Calculated properties

RPBE on r2SCAN+rVV10 geometries run on shorted thin-film capacitor of wurtzite-structured Al0.67Sc0.33N(0001) with Ti-terminated TiN(111) as top and bottom electrodes, 8 cation planes thick, ordered alloy with zigzag chains of the rarer cation, rock-salt TiN strained to fit the film, abrupt single-domain model, with 1 N added for each outermost cation at its top interface, polarized toward the top interface (remark: the same calculation in HSE06 missed its lab check; the electrode is strained by up to 5.6%) finished: electron Schottky barrier height with polarization pointing away from the interface = 0.56 eV, E_C − E_F at the interface that the polarisation points towards = 1.83 eV, hole barrier height for polarization directed away from the interface = 2.47 eV, Φ_p (P pointing toward the interface) = 1.20 eV
r2SCAN+rVV10 run on tetragonal BaTiO3(001) thin film (space group P4mm) with platinum (001) top and bottom electrodes shorted together, 17 cation planes thick, ending in TiO2, at -2% biaxial strain, fcc Pt strained to fit the film, abrupt single-domain model (remark: the same calculation in HSE06 missed its lab check; sensitive to the k-mesh; carriers spilled into the film in r2SCAN+rVV10, so barriers and fields reflect a pinned band edge, not the interface) finished: electron Schottky barrier height with polarization pointing away from the interface = 0.53 eV, E_C − E_F at the interface that the polarisation points towards = -0.25 eV, hole barrier height for polarization directed away from the interface = 1.75 eV, Φ_p (P pointing toward the interface) = 2.53 eV
TASK on r2SCAN+rVV10 geometries run on Pt(111)/Pca2_1-ZrO2(111)/Pt(111) junction in short circuit, 6 cation planes thick, fcc Pt strained to fit the film, abrupt single-domain model, polarization counted from cubic fluorite (remark: the same calculation in HSE06 missed its lab check) finished: electron Schottky barrier height with polarization pointing away from the interface = 2.70 eV, E_C − E_F at the interface that the polarisation points towards = 2.60 eV, hole barrier height for polarization directed away from the interface = 2.38 eV, Φ_p (P pointing toward the interface) = 2.49 eV
r2SCAN+rVV10 run on short-circuited W(110)/Hf0.5Zr0.5O2(001)/W(110) capacitor with a polar Pca2_1 film, 8 cation planes thick, ordered alloy, bcc W strained to fit the film, abrupt single-domain model, polarization counted from cubic fluorite, with 1 O added for each outermost cation at its top interface, polarized away from the top interface (remark: the same calculation in HSE06 missed its lab check) finished: electron Schottky barrier height with polarization pointing away from the interface = 2.13 eV, E_C − E_F at the interface that the polarisation points towards = 1.92 eV, hole barrier height for polarization directed away from the interface = 2.49 eV, Φ_p (P pointing toward the interface) = 2.70 eV
r2SCAN+rVV10 run on short-circuited Nb(110)/Hf0.5Zr0.5O2(001)/Nb(110) capacitor with a polar Pca2_1 film, 8 cation planes thick, ordered alloy, bcc Nb strained to fit the film, abrupt single-domain model, polarization counted from cubic fluorite (remark: the same calculation in HSE06 missed its lab check) finished: electron Schottky barrier height with polarization pointing away from the interface = 1.13 eV, E_C − E_F at the interface that the polarisation points towards = 0.90 eV, hole barrier height for polarization directed away from the interface = 3.50 eV, Φ_p (P pointing toward the interface) = 3.73 eV
HSE06 band edges on the r2SCAN+rVV10 line-up run on shorted thin-film capacitor of wurtzite-structured GaN(0001) with C-terminated TaC(111) as top and bottom electrodes, 8 cation planes thick, rock-salt TaC strained to fit the film, single domain (remark: this method missed its lab check; an interface reacted; in GaN, electron barriers came out too high and hole barriers too low) finished: electron Schottky barrier height with polarization pointing away from the interface = 1.06 eV, E_C − E_F at the interface that the polarisation points towards = 1.95 eV, hole barrier height for polarization directed away from the interface = 2.19 eV, Φ_p (P pointing toward the interface) = 1.29 eV
RPBE on r2SCAN+rVV10 geometries run on tetragonal BaTiO3(001) thin film (space group P4mm) with iridium (001) top and bottom electrodes shorted together, 16 cation planes thick, ending in TiO2 below and BaO above, fcc Ir strained to fit the film, abrupt single-domain model, polarized away from the top interface (remark: the same calculation in HSE06 missed its lab check; carriers spilled into the film in r2SCAN+rVV10, so barriers and fields reflect a pinned band edge, not the interface) finished: electron Schottky barrier height with polarization pointing away from the interface = -0.09 eV, E_C − E_F at the interface that the polarisation points towards = -0.23 eV, hole barrier height for polarization directed away from the interface = 1.98 eV, Φ_p (P pointing toward the interface) = 2.13 eV
LDA on r2SCAN+rVV10 geometries run on a shorted capacitor of polar (Pca21) Hf0.5Zr0.5O2 (001) between Si-ended CoSi2(001) electrodes, 8 cation planes thick, ordered alloy, fluorite-type CoSi2 strained to fit the film, abrupt single-domain model, polarization counted from cubic fluorite, with 1 O removed for each outermost cation at its top interface, polarized toward the top interface (remark: the same calculation in HSE06 missed its lab check; the electrode is strained by up to 5.1%) finished: electron Schottky barrier height with polarization pointing away from the interface = 1.02 eV, E_C − E_F at the interface that the polarisation points towards = 0.35 eV, hole barrier height for polarization directed away from the interface = 2.92 eV, Φ_p (P pointing toward the interface) = 3.59 eV
RPBE on r2SCAN+rVV10 geometries run on a shorted capacitor of polar (Pca21) Hf0.5Zr0.5O2 (111) between Ru(0001) electrodes, 6 cation planes thick, ordered alloy, hcp Ru strained to fit the film, abrupt single-domain model, polarization counted from cubic fluorite, with 1/2 O added and 1/2 H added for each outermost cation at its top interface, polarized toward the top interface (remark: the same calculation in HSE06 missed its lab check; the film became distorted at an interface) finished: electron Schottky barrier height with polarization pointing away from the interface = 1.78 eV, E_C − E_F at the interface that the polarisation points towards = 2.37 eV, hole barrier height for polarization directed away from the interface = 2.42 eV, Φ_p (P pointing toward the interface) = 1.83 eV
HSE06 band edges on the r2SCAN+rVV10 line-up run on CoAl(110)/Pca2_1-HfO2(001)/CoAl(110) heterostructure under short-circuit boundary conditions, 8 cation planes thick, CsCl-type CoAl strained to fit the film, abrupt single-domain model, polarization counted from cubic fluorite (remark: this method missed its lab check; the electrode is strained by up to 7.3%) finished: electron Schottky barrier height with polarization pointing away from the interface = 2.16 eV, E_C − E_F at the interface that the polarisation points towards = 3.10 eV, hole barrier height for polarization directed away from the interface = 4.05 eV, Φ_p (P pointing toward the interface) = 3.11 eV
PBEsol with a finer k-mesh on r2SCAN+rVV10 geometries run on tetragonal KNbO3(001) thin film (space group P4mm) with palladium (001) top and bottom electrodes shorted together, 16 cation planes thick, ending in NbO2 below and KO above, fcc Pd strained to fit the film, abrupt single-domain model, polarized toward the top interface (remark: the same calculation in HSE06 missed its lab check; carriers spilled into the film in r2SCAN+rVV10, so barriers and fields reflect a pinned band edge, not the interface) finished: electron Schottky barrier height with polarization pointing away from the interface = -0.12 eV, E_C − E_F at the interface that the polarisation points towards = 0.31 eV, hole barrier height for polarization directed away from the interface = 1.67 eV, Φ_p (P pointing toward the interface) = 1.24 eV
spin-polarized r2SCAN+rVV10 on geometries relaxed without spin run on slab of hexagonal wurtzite GaN(0001) in contact on both sides with the (0001) surface of short-circuited titanium electrodes, 8 cation planes thick, hcp Ti strained to fit the film, single domain (remark: the same calculation in HSE06 missed its lab check; an electrode reconstructed; an interface reacted; carriers spilled into the film in r2SCAN+rVV10, so barriers and fields reflect a pinned band edge, not the interface; in GaN, electron barriers came out too high and hole barriers too low) finished: electron Schottky barrier height with polarization pointing away from the interface = -0.01 eV, E_C − E_F at the interface that the polarisation points towards = 1.29 eV, hole barrier height for polarization directed away from the interface = 2.30 eV, Φ_p (P pointing toward the interface) = 1.00 eV
PBEsol on r2SCAN+rVV10 geometries run on shorted thin-film capacitor of wurtzite-structured AlN(0001) with Al-terminated CoAl(001) as top and bottom electrodes, 8 cation planes thick, CsCl-type CoAl strained to fit the film, abrupt single-domain model (remark: the same calculation in HSE06 missed its lab check) finished: electron Schottky barrier height with polarization pointing away from the interface = 1.37 eV, E_C − E_F at the interface that the polarisation points towards = 2.41 eV, hole barrier height for polarization directed away from the interface = 2.88 eV, Φ_p (P pointing toward the interface) = 1.84 eV
r2SCAN+rVV10 run on wurtzite Al0.67Sc0.33N(0001) capacitor with short-circuited Al(111) electrodes, 8 cation planes thick, ordered alloy with zigzag chains of the rarer cation, fcc Al strained to fit the film, abrupt single-domain model, with 1/3 F added for each outermost cation at its top interface, polarized away from the top interface (remark: the same calculation in HSE06 missed its lab check; an electrode reconstructed) finished: electron Schottky barrier height with polarization pointing away from the interface = 1.70 eV, E_C − E_F at the interface that the polarisation points towards = 1.02 eV, hole barrier height for polarization directed away from the interface = 1.42 eV, Φ_p (P pointing toward the interface) = 2.11 eV
TASK on r2SCAN+rVV10 geometries run on short-circuited Mo(110)/Hf0.5Zr0.5O2(001)/Mo(110) capacitor with a polar Pca2_1 film, 8 cation planes thick, ordered alloy, at -2% biaxial strain, bcc Mo strained to fit the film, abrupt single-domain model, polarization counted from cubic fluorite (remark: the same calculation in HSE06 missed its lab check) finished: electron Schottky barrier height with polarization pointing away from the interface = 2.23 eV, E_C − E_F at the interface that the polarisation points towards = 2.33 eV, hole barrier height for polarization directed away from the interface = 3.09 eV, Φ_p (P pointing toward the interface) = 3.00 eV
LDA on r2SCAN+rVV10 geometries run on a shorted capacitor of wurtzite AlN (0001) between N-ended MoN(0001) electrodes, 8 cation planes thick, NiAs-type MoN strained to fit the film, abrupt single-domain model (remark: the same calculation in HSE06 missed its lab check; an electrode reconstructed) finished: electron Schottky barrier height with polarization pointing away from the interface = 2.77 eV, E_C − E_F at the interface that the polarisation points towards = 3.46 eV, hole barrier height for polarization directed away from the interface = 1.57 eV, Φ_p (P pointing toward the interface) = 0.88 eV
PBEsol with a finer k-mesh on r2SCAN+rVV10 geometries run on a shorted capacitor of wurtzite Al0.67Sc0.33N (0001) between Nb(110) electrodes, 8 cation planes thick, ordered alloy with zigzag chains of the rarer cation, bcc Nb strained to fit the film, abrupt single-domain model (remark: the same calculation in HSE06 missed its lab check; the electrode is strained by up to 5.1%) finished: electron Schottky barrier height with polarization pointing away from the interface = 0.59 eV, E_C − E_F at the interface that the polarisation points towards = 0.68 eV, hole barrier height for polarization directed away from the interface = 2.23 eV, Φ_p (P pointing toward the interface) = 2.14 eV
r2SCAN+rVV10 run on tetragonal (P4mm) KNbO3(001) sandwiched between MoO2-terminated SrMoO3(001) electrodes under short-circuit conditions, 17 cation planes thick, ending in KO, cubic perovskite SrMoO3 strained to fit the film, abrupt single-domain model (remark: the same calculation in HSE06 missed its lab check; sensitive to the k-mesh; carriers spilled into the film in r2SCAN+rVV10, so barriers and fields reflect a pinned band edge, not the interface) finished: electron Schottky barrier height with polarization pointing away from the interface = 0.03 eV, E_C − E_F at the interface that the polarisation points towards = -0.44 eV, hole barrier height for polarization directed away from the interface = 1.94 eV, Φ_p (P pointing toward the interface) = 2.42 eV
PBEsol with a finer k-mesh on r2SCAN+rVV10 geometries run on tetragonal (P4mm) BaTiO3(001) sandwiched between RuO2-terminated SrRuO3(001) electrodes under short-circuit conditions, 17 cation planes thick, ending in BaO, cubic perovskite SrRuO3 strained to fit the film, abrupt single-domain model, with Ca in place of all the outermost cations at its top interface, polarized away from the top interface (remark: the same calculation in HSE06 missed its lab check; sensitive to spin; a band edge is near the Fermi level in r2SCAN+rVV10, so carriers may spill into the film) finished: electron Schottky barrier height with polarization pointing away from the interface = 0.79 eV, E_C − E_F at the interface that the polarisation points towards = 0.08 eV, hole barrier height for polarization directed away from the interface = 1.01 eV, Φ_p (P pointing toward the interface) = 1.72 eV
RPBE on r2SCAN+rVV10 geometries run on a shorted capacitor of wurtzite Al0.67Sc0.33N (0001) on Pt(111) and under Ti-ended TiN(111), 8 cation planes thick, ordered alloy with zigzag chains of the rarer cation, fcc Pt and rock-salt TiN strained to fit the film, abrupt single-domain model, polarized toward the top interface (remark: the same calculation in HSE06 missed its lab check; the top electrode is strained by up to 5.6%) finished: electron Schottky barrier height with polarization pointing away from the interface = 1.67 eV, E_C − E_F at the interface that the polarisation points towards = 1.55 eV, hole barrier height for polarization directed away from the interface = 1.29 eV, Φ_p (P pointing toward the interface) = 1.41 eV
TASK on r2SCAN+rVV10 geometries run on (100)-oriented tetragonal HfO2 film (P42/nmc) sandwiched between short-circuited titanium-terminated TiN(111) electrodes, 8 cation planes thick, clamped to the polar phase's lattice, pseudocubic indices, fourfold axis in the plane along the polar phase's long axis, rock-salt TiN strained to fit the film, abrupt single-domain model (remark: the same calculation in HSE06 missed its lab check) finished: electron barrier height averaged over both interfaces = 1.10 eV, mean Schottky barrier for holes at the two interfaces = 4.89 eV
r2SCAN+rVV10 run on short-circuited Cu(110)/Hf0.5Zr0.5O2(001)/Cu(110) capacitor with a polar Pca2_1 film, 8 cation planes thick, ordered alloy, fcc Cu strained to fit the film, abrupt single-domain model, polarization counted from cubic fluorite (remark: the same calculation in HSE06 missed its lab check) finished: electron Schottky barrier height with polarization pointing away from the interface = 1.91 eV, E_C − E_F at the interface that the polarisation points towards = 2.05 eV, hole barrier height for polarization directed away from the interface = 2.69 eV, Φ_p (P pointing toward the interface) = 2.55 eV
HSE06 band edges on the r2SCAN+rVV10 line-up run on a shorted capacitor of tetragonal (P4mm) BaTiO3 (001) between Al(001) electrodes, 16 cation planes thick, ending in TiO2 below and BaO above, fcc Al strained to fit the film, abrupt single-domain model, polarized toward the top interface, polarity named as it started (remark: this method missed its lab check; the film lost most of its polarization as it relaxed; an electrode reconstructed; carriers spilled into the film in r2SCAN+rVV10, so barriers and fields reflect a pinned band edge, not the interface; rough, as the potential in the film isn't linear) finished: electron Schottky barrier height with polarization pointing away from the interface = 0.19 eV, E_C − E_F at the interface that the polarisation points towards = -0.19 eV, hole barrier height for polarization directed away from the interface = 3.06 eV, Φ_p (P pointing toward the interface) = 3.44 eV
RPBE on r2SCAN+rVV10 geometries run on (0001) slab of AlN in the wurtzite structure between the MoO2 faces of shorted SrMoO3(001) electrodes, 8 cation planes thick, cubic perovskite SrMoO3 strained to fit the film, single domain (remark: the same calculation in HSE06 missed its lab check; an electrode reconstructed; an interface reacted; sensitive to spin) finished: electron Schottky barrier height with polarization pointing away from the interface = 3.15 eV, E_C − E_F at the interface that the polarisation points towards = 1.93 eV, hole barrier height for polarization directed away from the interface = 1.15 eV, Φ_p (P pointing toward the interface) = 2.38 eV